Formula & Space group & System & Method & Remark & Result \\
\hline
Ni6 W1 Zn1 & P4/mmm & - & PBEsol & - & density of states N(E) averaged over approximately EF ± 0.2 eV 0.268 states/eV per atom \\
Ge1 Mo1 P1 & P4/nmm & - & N12 & - & density of states N(E) averaged over approximately EF ± 0.2 eV 0.746 states/eV per atom \\
Al3 As1 Ga1 N3 & Pm & [100] axis strained by +1.6%, remaining dimensions unchanged & r2SCAN+D4 & - & density of states N(E) averaged over approximately EF ± 0.2 eV 0.049 states/eV per atom; strain energy Es 2.924 meV/atom; longitudinal stress in uniaxial tension (+) or compression (−) 4.528 GPa \\
Cu2 Pt1 Ti1 & P4/mmm & - & PBEsol & - & density of states N(E) averaged over approximately EF ± 0.2 eV 1.308 states/eV per atom; Fermi-surface average of vF 2.322 10⁵ m/s; Hill-averaged shear modulus GH 36.45 GPa; Hill-averaged Young's modulus 102.6 GPa; elastic constant C11 224.3 GPa; elastic constant C12 194.8 GPa \\
Cu1 In3 Pd2 & P-3m1 & - & r2SCAN & - & density of states N(E) averaged over approximately EF ± 0.2 eV 0.234 states/eV per atom \\
Al3 Pd1 Rh2 & P4/mmm & - & rMS-RPBEl & - & density of states N(E) averaged over approximately EF ± 0.2 eV 0.319 states/eV per atom \\
Ge1 Sc1 Te1 & P4/nmm & - & optB88-vdW & - & density of states N(E) averaged over approximately EF ± 0.2 eV 0.517 states/eV per atom \\
Cu2 Ge1 Pd3 & Cmmm & -3% uniaxial deformation along [010] & r2SCAN & - & density of states N(E) averaged over approximately EF ± 0.2 eV 0.245 states/eV per atom; strain energy Es 4.286 meV/atom; longitudinal stress in uniaxial tension (+) or compression (−) -3.261 GPa \\
V2 Zn1 Zr3 & P4/mmm & - & LDA & not the ground state; doubtful & density of states N(E) averaged over approximately EF ± 0.2 eV 1.518 states/eV per atom \\
Nb6 Ta1 Ti1 & Amm2 & - & r2SCAN & - & density of states N(E) averaged over approximately EF ± 0.2 eV 1.401 states/eV per atom \\
C4 Hf1 Nb1 V2 & Pmm2 & - & SOGGA11 & - & density of states N(E) averaged over approximately EF ± 0.2 eV 0.446 states/eV per atom \\
Al1 Y3 & Pm-3m & - & HSE06 & - & density of states N(E) averaged over approximately EF ± 0.2 eV 0.926 states/eV per atom; Fermi-surface average of vF 4.135 10⁵ m/s \\
Ti2ZnGe & I4/mmm & - & WC+SOC & - & density of states N(E) averaged over approximately EF ± 0.2 eV 0.714 states/eV per atom; Fermi-surface average of vF 3.394 10⁵ m/s \\
C1 Cu1 Nb2 S2 & P3m1 & 2.5 GPa & PBEsol & - & density of states N(E) averaged over approximately EF ± 0.2 eV 0.279 states/eV per atom \\
Co4 Ni1 Sc5 & P4/mmm & - & HSE06 & - & density of states N(E) averaged over approximately EF ± 0.2 eV 0.336 states/eV per atom; spin polarization around the Fermi energy 14.43 %; maximum local spin moment 1.494 Bohr magnetons \\
Sc1 Y1 Zr1 & I4mm & - & PBEsol & - & density of states N(E) averaged over approximately EF ± 0.2 eV 1.501 states/eV per atom; Fermi-surface average of vF 2.373 10⁵ m/s; Hill-averaged shear modulus GH 28.03 GPa; Hill-averaged Young's modulus 72.42 GPa; elastic constant C11 107.7 GPa; elastic constant C12 17.50 GPa \\